According to DFT-r2SCAN, monoclinic Ge2CSi5 in #6 (remark: doubtful: it includes the strain energy of another functional's geometry) has an E_mix (ref. Ge3Si5 and C3Si5, both Amm2) of 194.3 meV/atom.